Computed values

PdAuSn2 (P-3m1) was studied in DFT-PBE (remark: doubtful: it includes the strain energy of another functional's geometry), where its formation energy equals -0.25 eV/atom.
A sheet of SnCuO2 (P4mm) (3 layers) was studied in optB86b-vdW+U (remark: doubtful: the k-mesh, or the interpolation on it, may be too coarse), where its density of electronic states g(E) within roughly 0.2 eV on either side of the Fermi level equals 0.448 states/eV per atom.
A Se_I center in CdHgBr₂I₂ (P4̄m2, No. 115) (sublattice concentration 1/8) was studied in MACE-MPA-0+D3(BJ) (machine-learned potential), where its substitutional energy equals 1.52 eV.
The (001) surface of C54 TiGe2 (Fddd) (6.6 Å film) was studied in DFT-PBEsol, where its theoretical band gap equals 0.00 eV. Experiment gives bulk TiGe2 (Fddd) a band gap of 0 eV (metallic, no gap).
Ca₆SiGeN₂ (Fm3̄m, No. 225) was studied in PET-OMat-S (machine-learned potential), where its incompressibility equals 54 GPa.
A (101̄0)-oriented film of AuCuSn₂ (around 7 angstroms thick, outermost tin swapped out for antimony) was studied in DFT-PBEsol, where its density of electronic states g(E) within roughly 0.2 eV on either side of the Fermi level equals 0.419 states/eV per atom.
a ZrN(101̄0) slab (P6₃/mmc, No. 194) (11.0-Å-thick slab) was studied in DFT-PBE, where its electron work function equals 4.08 eV. When ZrN (Fm-3m) is measured, the work function is 3.9 eV.
Within HSE06@PBE, a 2H-ZnS(112̄0) slab (7.7-Å-thick slab) is found to have an E_vac − E_VBM of 7.06 eV. Experimentally, ZnS (phase not stated) has an ionisation energy of 7.5 eV.
GaAlS₃ (Cc, No. 9) was studied in DFT-PBEsol, where its incompressibility equals 35 GPa.
A Ti_In center (site 1 of 2) in In₂Ga₂AlP₅ (Cm, No. 8) (sublattice concentration 1/6) was studied in DFT-PBEsol, where its lattice constant a equals 6.837 Å, its cell length b equals 3.948 Å, its cell parameter along the c axis equals 16.43 Å, its average distance from the impurity site to the 4 nearest atoms equals 2.384 Å and its relative change in mean atomic volume equals -1.175 %.
a HfTiO₄(100) slab (I4̄m2, No. 119) (9.7-Å-thick slab) was studied in hybrid DFT (HSE06), where its theoretical minimum vertical band gap equals 4.139 eV.
a GaAlO₃(0001) slab (R3̄, No. 148) (17.7-Å-thick slab) was studied in DFT-PBEsol, where its CBM depth below vacuum equals 2.87 eV.
A Ge_Si center in CaPd₂Si₂ (I4/mmm, No. 139) (sublattice concentration 1/10) was studied in WC, where its density of electronic states g(E) within roughly 0.4 eV on either side of the Fermi level equals 0.514 states/eV per atom.
AlAg₃ (Pm3̄m, No. 221) was studied in DFT-PBEsol, where its density of electronic states g(E) within roughly 0.4 eV on either side of the Fermi level equals 0.304 states/eV per atom.
The (010) surface of SnGeSb2Te5 (Cm) (9.3 Å film) was studied in DFT-PBE, where its electron work function equals 4.68 eV.
Within PBE+D4, a sheet of Sb2SeTe2 (R3m) (2 layers) (remark: doubtful) is found to have an E_vac − E_VBM of 4.78 eV.
Within DFT (LDA), a sheet of CoCl2 (P-3m1) (1 layer) is found to have a magnetic moment per atom of 1.00 μB per atom.
Within DFT-PBE, an O_N center in HfZrN₂ (P6̄m2, No. 187) (sublattice concentration 1/18) is found to have a substitutional energy of -1.56 eV.
Within PET-OMAD-S (machine-learned potential), In₂AlGaS₆ (P1, No. 1) is found to have a volume per atom of 23.8 Å³/atom.
a δ-Ni₂Si(001) slab (10.5-Å-thick slab) was studied in DFT-PBEsol, where its electron work function equals 4.60 eV. Experiment gives Ni2Si (Pnma) a work function of 4.94 eV.
Within DFT-PBE, Mg₄ZnHg₃Se₂Te₆ (Cm, No. 8) is found to have a volume per atom of 32.8 Å³/atom.
A neutral V_Ta center in TaSi₃C₄ (P3m1, No. 156) (periodic cell with 32 atoms) was studied in DFT-PBE, where its avg. 1NN radial relaxation around the defect (+ outward, − inward) equals 0.069 Å and its greatest distance moved by any host atom equals 0.181 Å.
Within DFT (r2SCAN), a Co_Pd center in PdCd₃ (Pm3̄m, No. 221) (sublattice concentration 1/8) (remark: doubtful) is found to have a substitutional energy of 1.92 eV.
Within hybrid DFT (HSE06), the (111) surface of frankdicksonite (BaF₂) (7.2-Å-thick slab) is found to have a theoretical band gap of 7.67 eV. As measured, bulk BaF2 (Fm-3m) has a band gap of 10.6 eV.
a wurtzite MgO(101̄0) slab (P6₃mc, No. 186) (14.3-Å-thick slab) was studied in DFT-PBEsol, where its mean distance to the closest neighbouring atom equals 1.943 Å, its distance between the top and bottom atomic planes of the slab equals 12.25 Å and its separation of the closest pair of atoms equals 1.886 Å.
Within r²SCAN+rVV10, a free-standing 2D crystal of 3R-WS₂ (number of layers: 2) is found to have a cleavage energy of 0.37 J/m^2.
Na3Bi (Fm-3m) was studied in DFT-PBEsol, where its volume per atom equals 27.3 Å³/atom.
The (10-10) surface of C14 HfAl2 (P63/mmc) (13.6 Å film) was studied in r²SCAN+D3(BJ), where its surface energy σ equals 2.12 J/m^2.
HfTiSi₂ (P2₁/m, No. 11) was studied in DFT-PBEsol, where its lattice constant a equals 5.099 Å, its cell length b equals 3.685 Å, its cell parameter along the c axis equals 6.673 Å and its angle β between the conventional lattice vectors a and c equals 91.03 degrees.
a WMoSi₄(010) slab (Cmmm, No. 65) (3.9-Å-thick slab) was studied in AM05 (remark: doubtful: it includes the strain energy of another functional's geometry), where its surface energy σ equals 2.76 J/m^2.
A neutral In-on-Pb antisite in Ta6InPb (Pm-3) (32-atom cell, from the pure elements) was studied in AM05 (remark: doubtful: it includes the strain energy of another functional's geometry), where its E_form equals -0.56 eV.
A free-standing 2D crystal of W₂MoS₄Se₂ (Cm, No. 8) (1 ML) was studied in HSE06@PBE, where its CBM depth below vacuum equals 3.37 eV.